Calculated properties

1. W₂Ta₅CN₆ (space group P3m1): LDA density of states within about 0.4 eV of the Fermi level 0.306 states/eV per atom
2. BiAlS₂ (space group C2/m), Sn_{Al} defect, 1/8 substitution: HSE06 density of states within about 0.4 eV of the Fermi level 0.087 states/eV per atom
3. Ir₉RuNb₂ (space group P4/mmm): SG4 density of states within about 0.4 eV of the Fermi level 0.741 states/eV per atom
4. TaTi₂ZrGe₂ (space group P4mm), v_{Ti}⁰ defect, 24-atom simulation cell: r²SCAN+SOC density of states within about 0.4 eV of the Fermi level 0.702 states/eV per atom
5. V2Ta3Nb2C7 (space group R3m), O substituting for C (site 3 of 7), 14.3% O: r2SCAN density of states within about 0.4 eV of the Fermi level 0.459 states/eV per atom
6. BiSn₃Ni₁₂ (space group P4/mmm): r²SCAN+rVV10 density of states within about 0.4 eV of the Fermi level 0.609 states/eV per atom
7. columbium, Zn_{Nb} defect, 1/32 substitution: r²SCAN+SOC density of states within about 0.4 eV of the Fermi level 1.288 states/eV per atom
8. Au₄MgSr₂Si₃ (space group P-4m2), Auᵢ⁰ defect, 40-atom simulation cell: r2SCAN density of states within about 0.4 eV of the Fermi level 0.345 states/eV per atom
9. Pt₉Hf₂Sc (space group P4/mmm): PBEsol (remark: doubtful) density of states within about 0.4 eV of the Fermi level 0.370 states/eV per atom
10. GaZn₃Ca₂Ge₄ (space group C222): optB88-vdW density of states within about 0.4 eV of the Fermi level 0.264 states/eV per atom
11. ZrHf₃Mg₃ (space group P6₃/m), Zr_{Mg}⁰ defect, 28-atom simulation cell: HSE06 density of states within about 0.4 eV of the Fermi level 0.639 states/eV per atom
12. Ga₂CuTe₄ (space group I-42m), v_{Cu}⁰ defect, 35-atom simulation cell: r2SCAN density of states within about 0.4 eV of the Fermi level 0.345 states/eV per atom
13. Ni₂ZrSc (space group Fm-3m): mBEEF density of states within about 0.4 eV of the Fermi level 0.826 states/eV per atom
14. Sc2IrNi3 (space group R-3m): r2SCAN density of states within about 0.4 eV of the Fermi level 0.854 states/eV per atom, shear modulus (Hill average) 69.40 GPa, Young's modulus (Hill average) 184.1 GPa, elastic constant C11 272.8 GPa, elastic constant C12 133.0 GPa, elastic constant C13 121.7 GPa
15. B1 titanium(IV) carbide, Cd_{Ti} defect, 1/16 substitution: MVS density of states within about 0.4 eV of the Fermi level 0.203 states/eV per atom
16. VCu₂S₄, Cl_{S} defect in a sheet, 1/16 substitution: PBEsol density of states within about 0.4 eV of the Fermi level 0.594 states/eV per atom, spin polarisation near the Fermi level -5.94 %, net spin moment of the cell 1.335 μB, largest spin moment on one atom 0.082 μB
17. Ga₃NiPt₄Y₂ (space group C222), Cd_{Ga} defect (8-fold site), 1/9 substitution: TASK density of states within about 0.4 eV of the Fermi level 0.454 states/eV per atom
18. TaNbNi (space group Fmmm), neutral Ta vacancy, 36-atom cell: PBEsol density of states within about 0.4 eV of the Fermi level 1.000 states/eV per atom
19. TaHf₂Se₄Te₂ (space group P3m1), P_{Te} defect (next to 3 Hf), 1/8 substitution: rVV10 density of states within about 0.4 eV of the Fermi level 0.355 states/eV per atom
20. Co₁₂MoNb₂Ta (space group I4mm): r2SCAN density of states within about 0.4 eV of the Fermi level 0.800 states/eV per atom
21. TiCuAl5 (space group R3m), Ge substituting for Al (site 4 of 5), 1 in 20: HSEsol density of states within about 0.4 eV of the Fermi level 0.467 states/eV per atom
22. Sn₄Sb₃Te (space group Cmmm), Se_{Te} defect, 1/4 substitution: r2SCAN density of states within about 0.4 eV of the Fermi level 0.448 states/eV per atom
23. Ti₂NbHfO₈ (space group Pmm2), N_{O} defect (site 8 of 8), 1/16 substitution: HISS density of states within about 0.4 eV of the Fermi level 0.091 states/eV per atom
24. PdPt₂RhSc₄ (space group R-3m), v_{Sc}⁰ defect (next to 3 Pd, 4 Pt and 1 Rh), 32-atom simulation cell: r2SCAN density of states within about 0.4 eV of the Fermi level 0.539 states/eV per atom